Simulation summary

Q: What does r²SCAN give for tetragonal Na-Zn-Sn compound Na₂ZnSn₅ [I-42d]?
A: The mass density is 5.15 g cm⁻³ and the energy of cohesion is 2.66 eV/atom.